crystal & symmetry & case & theory & remark & surface energy per unit area [J/m²] & experiment \\
\hline
rock-salt CsBr & Fm-3m & (001) surface, 10.8 Å film & DFT-LDA & - & 0.2 & - \\
hexagonal close-packed Pd (0001) & - & slab thickness = 11.4 Å & DFT (PBEsol) & - & 1.6 & Pd (fcc, Fm-3m): mean surface energy = 2.1 J/m² \\
W3Ge2Si4 & C2/m & (010) surface, 6.9 Å film & DFT (PBE) & - & 2.0 & - \\
InAlAs2 & P3m1 & (11-20) surface, 10.4 Å film & r2SCAN meta-GGA & - & 0.6 & - \\
HfSnO4 & P21/c & (010) surface, 7.2 Å film & DFT (PBE) & doubtful: it includes the strain energy of another functional's geometry & 1.2 & - \\
ordered Hf$_{0.5}$Zr$_{0.5}$N (11-20) & P-6m2, #187 & slab thickness = 9.5 Å & DFT-LDA & doubtful: it includes the strain energy of another functional's geometry & 3.1 & - \\
CoIr2 & P-3m1 & (0001) surface, 6.4 Å film & DFT (PBEsol) & - & 2.2 & - \\
VC (11-20) & P-6m2, #187 & slab thickness = 7.0 Å & MACE-MPA-0 (machine-learned potential) & - & 3.1 & VC (Fm-3m): mean surface energy = 1.35 J/m² \\
ZrWC$_{2}$ (11-20) & P-6m2, #187 & slab thickness = 7.6 Å & DFT (PBEsol) & - & 2.7 & - \\
L12 Pd$_{3}$Au (111) & Pm-3m, #221 & slab thickness = 4.5 Å & EAM (force field) & - & 1.4 & - \\
rutile MoO2 & P42/mnm & (100) surface, 11.7 Å film & optB88-vdW & doubtful: it includes the strain energy of another functional's geometry & 1.6 & - \\
FeNi$_{2}$ (001) & I4/mmm, #139 & slab thickness = 5.3 Å & MEAM (force field) & - & 2.1 & - \\
chalcopyrite AgAlSe2 & I-42d & (110) surface, 10.7 Å film & DFT (PBEsol) & doubtful: it includes the strain energy of another functional's geometry & 0.4 & - \\
Tl$_{2}$WCl$_{6}$ (111) & Fm-3m, #225 & slab thickness = 5.8 Å & r2SCAN+SOC & doubtful: it includes the strain energy of another functional's geometry & 0.1 & - \\
Mn$_{2}$GaSi (100) & Pmn2$_{1}$, #31 & slab thickness = 3.8 Å & DFT (PBE) & - & 1.2 & - \\
MgAg$_{2}$ (110) & C2/m, #12 & slab thickness = 5.9 Å & DFT (PBE) & - & 0.8 & - \\
NbP (11-20) & P-6m2, #187 & slab thickness = 9.9 Å & r2SCAN meta-GGA & - & 2.5 & - \\
YP & Fm-3m & (001) surface, 11.2 Å film & DFT (PBEsol) & - & 0.9 & - \\
Sb$_{2}$SeTe$_{2}$ (010) & Pm, #6 & slab thickness = 14.7 Å & PET-OMat-S (machine-learned potential) & - & 0.3 & - \\
C49 TiSi$_{2}$ (110) & - & slab thickness = 10.3 Å & r2SCAN meta-GGA & doubtful: it includes the strain energy of another functional's geometry & 1.9 & - \\
CrB-type CaSi (001) & Cmcm, #63 & slab thickness = 13.5 Å & DFT (PBEsol) & - & 0.9 & - \\
Pb$_{3}$GeSn$_{2}$ (11-20) & P3m1, #156 & slab thickness = 9.5 Å & WC & doubtful: it includes the strain energy of another functional's geometry & 0.5 & - \\
NiAl (10-10) & R-3m, #166 & slab thickness = 3.9 Å & DFT (PBE) & - & 1.6 & - \\
SrPtAs & P63/mmc & (11-20) surface, 10.7 Å film & PW91 & doubtful: it includes the strain energy of another functional's geometry & 0.9 & - \\